low quartz (SiO2), Hf–C complex (Hf_{Si}–C_{Si}), charge state 0, C1 symmetry by PBEsol at r²SCAN's lattice (remark: the structure may be metastable in r2SCAN) → average distance between the defect C atom and 3 neighboring O atoms 1.384 Å
α-Al2O3, Si–C complex (Si_{Al}–C_{Al}), charge state +2, C3 symmetry by PBEsol at r²SCAN's lattice → average C–O bond length (3 bonds of the defect C, 80-site supercell, single k-point) 1.303 Å, average Si–O bond length (3 bonds of the defect Si, 80-site supercell, single k-point) 1.777 Å